DFT results

- interstitial H near the polar-face SiO2/4H-SiC interfaces, model 3, 1.4 Å into the amorphous SiO2 from interface 1, the Si face, (0001), of 4H-SiC against SiO2, bonded to 1 C at charge +1, bonded to 1 C at charge -1: HISS (remark: one site in one model; its rebonding leaves an atom further out short of a bond; the same calculation in HSE06 missed its lab check) (+1/0) charge transition level above the VBM of 4H-SiC 2.02 eV, (0/-1) charge transition level above the VBM of 4H-SiC 3.22 eV
- cubic NbN in Fm-3m, under a constant hydrostatic pressure of 4 GPa, in tension along [100], other stresses relaxed, stress and strain counted from the hydrostatic state: GGA-PBEsol (remark: in r2SCAN the structure is unstable, or nearly so, even before it's strained) tensile stress (true) at 1% extension 6.82 GPa, tensile stress (true) at 2.5% extension 15.0 GPa, tensile stress (true) at 5% extension 24.9 GPa, tensile stress (true) at 7.5% extension 30.5 GPa, tensile stress (true) at 10% extension 33.7 GPa, tensile stress (true) at 12.5% extension 34.8 GPa
- vacuum-separated Hf0.5Zr0.5O2 (-111) slab containing 6 cation layers and constructed from the monoclinic structure (space group P21/c), Hf and Zr in alternate planes, with 2 H2O taken up on each face, doped with 1 Ti for Hf per 44 Å² cell, dopants in the outermost cation layer at the face with the higher vacuum level before doping: PBEsol on r2SCAN+rVV10 geometries (remark: not checked against measurements; sensitive to the arrangement of H) doping-induced change in the vacuum-level step (face with the higher undoped vacuum level minus face with the lower) 0.11 eV
- OH-terminated amorphous SiO2 (4.1 OH nm⁻²), band of the Si-O stretch of OH bonded to Si (mixed with the bend of OH bonded to Si; motion of the slab's own bonds; the higher in wavenumber of 2 such; one mode per cell) at the reacting site before the step O-H* + SiMe3(NMe2) → O-SiMe2(NMe2)* + CH4, 1.5 nm² cell: GGA-PBEsol (remark: such values missed their lab check in r2SCAN+rVV10; one small patch, and a learned potential made the glass) wave number (harmonic) 1057 1/cm
- beta-ZrF4 (100), ligand transfer F* + HCOOH → HCOO* + HF, which hands HCOO to a top Zr atom (originally bonded to 6 F), 1.54 nm² cell: rev-vdW-DF2//r2SCAN+rVV10 (remark: r2SCAN+rVV10 missed its lab check on barriers; the saddle may be that of another motion) energy barrier from the adsorbed state 1.27 eV, energy of the transition state relative to the isolated reactants -0.05 eV, reverse barrier from the adsorbed products 0.07 eV
- an O vacancy near the interface of amorphous HfO2 on monolayer WS2, 5.1 Å into the amorphous HfO2 from interface 2, at a site bonded to 3 Hf: HISS (remark: one site in one model; shallow levels aren't counted; the defect moves or rebonds away from this site; a lower structure may be missing) energetically favoured defect charge q throughout the energy gap of single-layer WS2 2 e
- Ir(111)-(2×2) with 0.25 ML of O in fcc sites, F atom (bonded to Ti, and to Ir of the surface; F-Ti 2.08 Å, F-surface Ir 2.06 Å) of intact adsorbed TiF4, coverage 0.98 per nm²: PBEsol ΔSCF on r2SCAN+rVV10 geometries (remark: its lab check passed, but had no case like this; partly dissociated, with a bond stretched by over 18%; a bond of the surface opens) F 1s core-level binding energy (CLBE, Fermi-level reference, aligned to one measured peak) 683.28 eV
- monoclinic HfO2 in P2_1/c, defect pair of a C atom occupying an O lattice site and a Ta atom occupying a Hf lattice site, charge +2, spin 1/2, on the O site with 3 Hf at a mean 2.08 Å, about C1 symmetry: HSE net unpaired spin on all carbon atoms combined 0.68 electrons, net unpaired spin on all hafnium atoms combined 0.03 electrons, net unpaired spin on all oxygen atoms combined 0.24 electrons, net unpaired spin on all tantalum atoms combined 0.05 electrons
- short-circuited MoSi2(110)/wurtzite Al0.86B0.14N(0001)/MoSi2(110) capacitor, 8 cation planes thick, ordered alloy with zigzag chains of the rarer cation, tetragonal MoSi2 strained to fit the film, abrupt single-domain model, planes counted from the interface that the polarization points away from: r2SCAN+rVV10 (remark: not checked against measurements; an electrode reconstructed) mean QTAIM charge of the cations in cation plane 7 2.36 e, mean QTAIM charge of the cations in cation plane 8 2.22 e
- Si0.5Ge0.5(100), with OH on each dimer's Si and H on its Ge, on alternate sides of the row, surface Si atom (bonded to Si and 2 Ge, and to Si of the adsorbate; 1.6 Å below the adsorbate-free surface's top heavy atom) beside reacted Si2H6 (split into SiH3 (on Si) and H4OSi (with OH from the slab, with no bond to the surface)), coverage 0.82 per nm²: r2SCAN on r2SCAN+rVV10 geometries (remark: one random arrangement of the alloy; other products may be lower) Q_Bader of Si (ground state) 0.20 e, Si Bader charge (core-hole state, incl. hole charge) -1.10 e
- transition state of the gas-phase reaction CoCp(CO)2 + SiF(OSiH3)3 → CoF(CO)2 + Si(OSiH3)3(cyclo[CHCHCHCHCH]), singlet path, step 2 of 2; second reactant: a molecular model of a fluoride; surface modeled: silica: ωB97X-D3(BJ) (remark: another of the model's groups binds in the highest saddle, which may lie too low) Si-C bond distance (bond that forms during the reaction) 1.92 Å, Mayer bond index of the Si-C bond that the reaction creates 0.91
- Pd(111) (clean surface), Cl atom (bonded to Hf) of intact adsorbed HfCl4, coverage 0.95 per nm²: PBEsol ΔSCF on r2SCAN+rVV10 geometries (remark: its lab check passed, but had no case like this; a charge-transfer final state, so the main line may lie higher) Cl 2p3/2 core-level binding energy (CLBE, Fermi-level reference, aligned to one measured peak) 197.83 eV
- one He atom on free-standing monolayer 1H-WS2 with a vacancy of one W and three of its S neighbours (cut from the upper face), at the transition state for passing through: r2SCAN+rVV10 (remark: the defect has reconstructed, with an atom moved to another site) guest z-position relative to the sheet's mid-plane, positive upward -0.40 Å, lateral offset from the center of the defect 0.24 Å, He Bader charge -0.06 e, distance from the guest He to the nearest S atom in the sheet 2.31 Å, distance from the guest He to the nearest W atom in the sheet 3.06 Å, Δr_S, mean in-plane displacement of the nearest S atoms away from the guest 0.27 Å
- missing O atom with F added, near the boundary of amorphous La2O3 on amorphous SiO2, 0.5 Å into the amorphous La2O3 from interface 1: r²SCAN (remark: one site in one model; shallow levels aren't counted; includes a wider rearrangement of the stack) energetically favored charge state with the Fermi level at the top of the valence band of amorphous La2O3 1 e, stable defect charge for the Fermi level at the bottom of the conduction band of amorphous La2O3 -1 e
- missing O atom with F added, near the boundary of amorphous Al2O3 on amorphous SiO2, 1.2 Å into the amorphous Al2O3 from interface 2: r²SCAN (remark: one site in one model; a lower structure may be missing; not checked against measurements) passivation reaction energy referenced to F2 molecules, with the Fermi level at mid-gap of amorphous Al2O3 (negative = exothermic) -4.89 eV, E_reaction (passivation by HF, −1/2 H2) at E_F = E_midgap of a-Al2O3, negative for exothermic -2.07 eV
- amorphous InGaZnO4 with 6.9 OH per nm², C atom (in a molecule with no bond to the surface; bonded to H, 2 C and Co; one of 5 alike) of intact adsorbed CoCp(CO)2, coverage 0.86 per nm²: PBEsol ΔSCF on r2SCAN+rVV10 geometries (remark: its lab check passed, but had no case like this; one small patch, and a learned potential made the glass; the surface is metastable, as it has a lower form) E_B(C 1s) (adsorbate-free surface E_vac = 0, calibrated to one experimental line) 290.34 eV
- cubic ZnS in F-43m, Li substituting for Zn at the Zn core of a 30° Shockley partial, Burgers vector 1/6⟨112⟩, line along ⟨110⟩, glide plane (111), core structure: glide set, unreconstructed, one defect per 15.2 Å of line: HSE06 on r2SCAN geometries (remark: the same calculation in r2SCAN missed its lab check in Si; includes the potential of a charged line, which depends on the cell) binding energy to the dislocation in charge state -1 (positive = attractive) 0.93 eV
- a-In-Zn-O (cation ratio In:Zn = 5:1), In atom (bonded to 5 O and 1 H; to 6 O without the defect; 2.40 Å from the defect) at interstitial H (charge -1; as H on metal; nearest metals In at 1.8 Å, In at 2.3 Å, In at 2.4 Å, In at 3.6 Å and In at 3.7 Å): r²SCAN (remark: such values missed their lab check, which had only other elements; a learned potential made the glass; usually not the lowest form at this charge; includes a lasting rearrangement of the glass) ¹¹⁵In NQCC (C_Q) -310 MHz, electric field gradient asymmetry parameter 0.31
- amorphous Al2O3 surface at a coverage of 7.2 OH per nm², F atom (in F2S; bonded to S; one of 2 alike) of reacted SF4 (split into F2OS (with O from the slab, with no bond to the surface), HF (with H from the slab, with no bond to the surface) and F (on Al)), coverage 0.90 per nm²: r2SCAN ΔSCF on r2SCAN+rVV10 geometries (remark: not checked against measurements; one small patch, and a learned potential made the glass; the surface is metastable, as it has a lower form; other products may be lower) F 1s core-level shift vs. the mean of the 4 F atoms bonded to S in gas-phase SF4 -1.82 eV, initial-state contribution to the F 1s XPS shift relative to F bonded to S in the isolated SF4 molecule, averaged over 4 such atoms -0.60 eV, screening contribution to the F 1s CLS with respect to F bonded to S in SF4(g), averaged over 4 such reference atoms -1.22 eV
- a-In-Zn-O (cation ratio In:Zn = 1:1), O atom (bonded to 2 In and 2 Zn; 3.41 Å from the defect) at an O vacancy with one H 2.2 Å away (charge -1; as H on metal; the missing O was bonded to 2 In and 1 Zn; the metals nearest to the vacant site are Zn at 1.7 Å, In at 1.7 Å, In at 1.9 Å, Zn at 3.1 Å and Zn at 3.5 Å): r²SCAN (remark: such values missed their lab check; a learned potential made the glass; it may ionize in a larger cell; metals trap two of the electrons, and in HSE06 such forms are almost never as stable as charge +1) nuclear quadrupole coupling constant C_Q of ¹⁷O 1.34 MHz, electric field gradient asymmetry parameter 0.41
- the gas-phase ion-pair formation e⁻ + MoF5(NiPr2) → MoF5⁻ + NiPr2⁺ (rearranged) + e⁻: r2SCAN-D4//ωB97X-D3(BJ) (remark: not checked against measurements) 0 K thermochemical threshold energy 4.04 eV
- isolated C adatom on the bare GaAs(110) surface: HSE06+D3(BJ)//r2SCAN+rVV10 (remark: not checked against measurements; the adatom is metastable, as it's lower once it enters or rearranges the surface) E_ad, free-atom reference (negative for exothermic adsorption) -3.912 eV
- Re in P63/mmc, Mn on Re's site at the I2 stacking fault on (0001): r²SCAN (remark: this method missed its lab check) change in fault energy per 1% of sites, estimated for a dilute random solid solution -7.3 mJ/m²
- polar orthorhombic (Pca21) ZrO2 with Sr on 6.25% of the cation sites and Mo on 6.25% of the cation sites, stress-free, one quasi-random Zr28Sr2Mo2O64 cell, uniform polarization reversal with oxygen crossing the cation planes, through Pbcm: DFT-LDA (remark: the same calculation in r2SCAN+rVV10 missed its lab check; real films switch at far lower fields) E_c,int from the path's maximum slope, forward direction 14.1 MV/cm, intrinsic coercive field for backward switching, from the steepest slope of the energy path 14.0 MV/cm
- Ru at the Σ19 (331)[1-10] symmetric tilt grain boundary in fcc Cu, substituting for Cu, 3.59 solute atoms per nm²: r²SCAN shortest ruthenium-ruthenium distance 2.53 Å, minimum Ru–Cu separation 2.62 Å, Bader charge on the ruthenium solute -0.15 e, expansion normal to the boundary relative to the clean boundary 0.04 Å
- amorphous Ta2O5, reaction Ta-O + HCl → Ta-Cl + H-O of one molecule with one Ta-O bond, at one 1.93 Å bond picked as typical, with the attacked Ta bonded to 5 O, and the leaving O to 2 Ta at an angle of 135° to the bond, in the product: r2SCAN+rVV10 (remark: a learned potential made the glass; other bonds change too; the molecule falls apart with no barrier; the attacked bond doesn't fully break) distance of the departing oxygen atom from the attacked tantalum atom 2.06 Å, distance of the molecule's chlorine atom from the attacked tantalum atom 2.57 Å, distance d(Cl–H) between the molecule's Cl and the H being transferred 3.49 Å, distance of the transferred hydrogen atom from the leaving oxygen atom 0.99 Å
- F out-diffusion at the Si/Ti-terminated Ti5Si3(0001) surface, 2.1 F atoms/nm², from its most stable site up to 2.15 Å deep to that on the surface: BEEF-vdW + harmonic transition-state theory on rescaled rev-vdW-DF2 geometries and vibrations (remark: not checked against measurements; not fully relaxed) log10 k (k in s⁻¹) at 200 °C 7.3, log10 k (k in s⁻¹) at 300 °C 8.2, log10 k (k in s⁻¹) at 400 °C 8.8
- rutile-structured TiO2 with Ti-site co-substitution of 1 In and 1 V per 16-f.u. supercell, lowest arrangement found, stress-free, space group Cm, the ideal rutile cell's axes a ≤ b, single domain at 0 K and fixed strain: r2SCAN+rVV10 with PBEsol's Born charges and ε∞ (remark: this method missed its lab check; the cell is polar, so this may be a frozen ferroelectric's response; undoped rutile TiO2 comes out much too soft) c-axis relative permittivity between −1 and +1 MV/cm 202, induced polarization P_ind at E = 1 MV/cm (along c, stiffer polarity) 14.16 μC/cm², volumetric energy density stored at a c-axis bias of 1 MV/cm of the stiffer polarity 6.26 J/cm³, dielectric polarization induced by a c-axis bias of 1 MV/cm of the softer polarity 21.42 μC/cm², c-axis energy storage density (ESD) at 1 MV/cm for the softer polarity 9.30 J/cm³
- hexagonal La2O3 in P-3m1, F atom occupying an O lattice site, on the O site with 6 La neighbours at a mean 2.73 Å, net spin 1 μB at charge 0 and 0 μB at charge -1, in a metastable form at charge -1: HSE (remark: the host also self-traps holes; such values missed their lab check) FWHM at 0 K of the luminescence from hole capture by a centre of charge -1 0.42 eV
- a Ga vacancy near the interface of Al2O3 on As-terminated In0.5Ga0.5As(001), 2.4 Å into the In0.5Ga0.5As from interface 1, the upper As-terminated (001) face of In0.5Ga0.5As against Al2O3, at a site bonded to 4 As, Fermi level at the VBM of In0.5Ga0.5As, against α-Ga: r²SCAN (remark: one site in one model; the defect moves or rebonds away from this site; not checked against measurements) E_form(q = +1) 2.02 eV
- aqueous cleavage of the Si-O bond of Si(OH)3-OH by F⁻ with NH4⁺, 3 further explicit waters, etchant at 1 mol/L, its parts already together, an alternative to the lowest path found, associative path: LC-ωPBE-D3(BJ)/SMD//B3LYP-D4 (remark: this method missed its lab check; a structure keeps a stray imaginary mode) ΔG‡(25 °C, largest rise from reactants or any earlier minimum) 61.3 kJ/mol
- amorphous Na2Si2O5, reaction Na-O + H2 → Na-H + H-O of one molecule with one Na-O bond, at one 2.24 Å bond picked as typical, with the attacked Na bonded to 5 O, and the leaving O to 1 Si and 3 Na at angles of 86°, 116° and 120° to the bond: rev-vdW-DF2 on r2SCAN+rVV10 geometries (remark: barely checked against measurements; a learned potential made the glass; other bonds change too; probably about 0.2 eV too low, to judge by coupled cluster on molecules; the search is unsure in glasses with a metal; the attacked bond doesn't fully break) barrier to reaction from the molecule's energetically most favourable state beside the bond 1.00 eV